Calculated properties

With PBEsol, harmonic, we obtain for CsNa2Sb in Fm-3m, No. 225 (element: Na) a DFT-PBEsol per-axis ⟨u²⟩^(1/2) of Na at T = 298 K of 0.208 Å.